{"formula": "HfMoZnZr(110) slab", "sg": "P4mm, tetragonal", "case": "11.9 Å thick layer", "xc": "r²SCAN-L", "density of states N(E) averaged over approximately EF ± 0.2 eV [states/eV per atom]": 1.027}
{"formula": "Au3Bi3Sn(10-11) slab", "sg": "R-3, rhombohedral", "case": "13.6 Å thick layer", "xc": "MS-B86bl", "density of states N(E) averaged over approximately EF ± 0.2 eV [states/eV per atom]": 0.406}
{"formula": "Co2YZr", "sg": "P4/mmm, tetragonal", "xc": "PBEsol", "density of states N(E) averaged over approximately EF ± 0.2 eV [states/eV per atom]": 0.769, "spin polarisation in the vicinity of the Fermi level [%]": -6.82, "Hill shear modulus [GPa]": 43.95, "modulus of elasticity (Hill average) [GPa]": 116.8, "elastic modulus C11 [GPa]": 183.1, "elastic modulus C12 [GPa]": 62.46}
{"formula": "Cr4NiV5(110) slab", "sg": "P4/mmm, tetragonal", "case": "4.1 Å thick layer", "xc": "PBEsol", "density of states N(E) averaged over approximately EF ± 0.2 eV [states/eV per atom]": 1.481}
{"formula": "Cu4Si2Y3(001) slab", "sg": "C2/m, monoclinic", "case": "23.0 Å thick layer", "xc": "r2SCAN", "remark": "doubtful: the cells may differ in a second way, such as a distortion that only some of them made, so their differences needn't come from the stated change", "density of states N(E) averaged over approximately EF ± 0.2 eV [states/eV per atom]": 0.441}
{"formula": "InLa8Mg2(001) slab", "sg": "C2/m, monoclinic", "case": "7.6 Å thick layer", "xc": "r²SCAN+SOC", "density of states N(E) averaged over approximately EF ± 0.2 eV [states/eV per atom]": 1.205}
{"formula": "AlCu4Ti2W(010) slab", "sg": "P2_1/m, monoclinic", "case": "8.4 Å thick layer", "xc": "HISS", "density of states N(E) averaged over approximately EF ± 0.2 eV [states/eV per atom]": 0.323}
{"formula": "CsCl-type LaAg", "sg": "Pm-3m", "case": "(110) surface, 8.0 Å film", "xc": "r²SCAN+SOC", "density of states N(E) averaged over approximately EF ± 0.2 eV [states/eV per atom]": 1.021}
{"formula": "Ta3VW4", "sg": "P4/mmm", "case": "(110) surface, 9.0 Å film", "xc": "PBEsol", "density of states N(E) averaged over approximately EF ± 0.2 eV [states/eV per atom]": 0.882}
{"formula": "AsBaGaRh2", "sg": "I4mm, tetragonal", "xc": "LDA", "density of states N(E) averaged over approximately EF ± 0.2 eV [states/eV per atom]": 0.300}
{"formula": "Hf2Pt3Pd", "case": "(110) film, about 7 Å thick", "xc": "r2SCAN", "density of states N(E) averaged over approximately EF ± 0.2 eV [states/eV per atom]": 0.417}
{"formula": "Sc4ZrRu5", "sg": "P4/mmm", "case": "(101) surface, 12.5 Å film", "xc": "HSEsol", "density of states N(E) averaged over approximately EF ± 0.2 eV [states/eV per atom]": 0.536}
{"formula": "AsN2PV4(11-20) slab", "sg": "P-6m2, hexagonal", "case": "4.5 Å thick layer", "xc": "PBEsol", "density of states N(E) averaged over approximately EF ± 0.2 eV [states/eV per atom]": 0.756}
{"formula": "Pd3Cu", "sg": "P63/mmc", "case": "(0001) surface, 8.9 Å film", "xc": "BEEF-vdW", "density of states N(E) averaged over approximately EF ± 0.2 eV [states/eV per atom]": 1.312}
{"formula": "SrTl", "case": "(110) film, about 8 Å thick, with Mg for the outermost Sr", "xc": "MS1", "remark": "doubtful", "density of states N(E) averaged over approximately EF ± 0.2 eV [states/eV per atom]": 0.661}
{"formula": "AlCaPt2Si(100) slab", "sg": "P4/nmm, tetragonal", "case": "8.3 Å thick layer", "xc": "r²SCAN+SOC", "density of states N(E) averaged over approximately EF ± 0.2 eV [states/eV per atom]": 0.435}
{"formula": "Ag7Cu(100) slab", "sg": "Cmmm, orthorhombic", "case": "19.4 Å thick layer", "xc": "optPBE-vdW", "density of states N(E) averaged over approximately EF ± 0.2 eV [states/eV per atom]": 0.275}
{"formula": "Ga2PdRu", "case": "(110)-cut slab, thickness ≈ 9 Å, In substituted for the outermost Ga", "xc": "v2-sregTM", "density of states N(E) averaged over approximately EF ± 0.2 eV [states/eV per atom]": 0.532}
{"formula": "CoSi2Ta2(100) slab", "sg": "C2/m, monoclinic", "case": "16.8 Å thick layer", "xc": "r2SCAN", "density of states N(E) averaged over approximately EF ± 0.2 eV [states/eV per atom]": 0.539}
{"formula": "CoFe", "sg": "Pm-3m", "case": "(110) surface, 5.9 Å film", "xc": "HSE06", "density of states N(E) averaged over approximately EF ± 0.2 eV [states/eV per atom]": 0.154, "spin polarisation in the vicinity of the Fermi level [%]": 16.43, "maximum atom-resolved spin moment [Bohr magnetons]": 3.348}
{"formula": "FeSi2(110) slab", "sg": "Fm-3m, cubic", "case": "9.4 Å thick layer", "xc": "r2SCAN", "density of states N(E) averaged over approximately EF ± 0.2 eV [states/eV per atom]": 0.653}
{"formula": "Ge2Ir(110) slab", "sg": "Fm-3m, cubic", "case": "12.5 Å thick layer", "xc": "HSE06", "remark": "doubtful", "density of states N(E) averaged over approximately EF ± 0.2 eV [states/eV per atom]": 0.267}
{"formula": "Al2Cu4Zn3(10-10) slab", "sg": "P-3m1, trigonal", "case": "14.3 Å thick layer", "xc": "PBEsol", "remark": "doubtful: the cells may differ in a second way, such as a distortion that only some of them made, so their differences needn't come from the stated change", "density of states N(E) averaged over approximately EF ± 0.2 eV [states/eV per atom]": 0.303}
{"formula": "USb", "sg": "Fm-3m", "case": "(001) surface, 12.2 Å film", "xc": "PBEsol+SOC", "density of states N(E) averaged over approximately EF ± 0.2 eV [states/eV per atom]": 2.913, "maximum atom-resolved spin moment [Bohr magnetons]": 2.142, "max. abs. orbital moment on a single atom [Bohr magnetons]": 2.851}
{"formula": "NNi2Ti6(100) slab", "sg": "C2/m, monoclinic", "case": "10.1 Å thick layer", "xc": "PBEsol", "density of states N(E) averaged over approximately EF ± 0.2 eV [states/eV per atom]": 1.237}
{"formula": "AuTaW(100) slab", "sg": "P4/nmm, tetragonal", "case": "4.9 Å thick layer", "xc": "PBEsol", "density of states N(E) averaged over approximately EF ± 0.2 eV [states/eV per atom]": 0.646}
{"formula": "Au3Cu4Rh(100) slab", "sg": "C2/m, monoclinic", "case": "10.0 Å thick layer", "xc": "PBEsol", "density of states N(E) averaged over approximately EF ± 0.2 eV [states/eV per atom]": 0.454}
{"formula": "ScZrInGa", "sg": "P4mm", "xc": "HSE06", "density of states N(E) averaged over approximately EF ± 0.2 eV [states/eV per atom]": 0.528}
{"formula": "Rh5Ta4", "sg": "I4/mmm, tetragonal", "xc": "r2SCAN", "density of states N(E) averaged over approximately EF ± 0.2 eV [states/eV per atom]": 0.817}
{"formula": "AsSc4Te3(100) slab", "sg": "I4/mmm, tetragonal", "case": "8.5 Å thick layer", "xc": "r²SCAN+SOC", "remark": "doubtful", "density of states N(E) averaged over approximately EF ± 0.2 eV [states/eV per atom]": 0.606}
{"formula": "V3Rh2", "sg": "I4/mmm", "xc": "HISS", "density of states N(E) averaged over approximately EF ± 0.2 eV [states/eV per atom]": 0.719}
{"formula": "Mo2NiRh(100) slab", "sg": "I4/mmm, tetragonal", "case": "3.7 Å thick layer", "xc": "LDA", "density of states N(E) averaged over approximately EF ± 0.2 eV [states/eV per atom]": 1.178}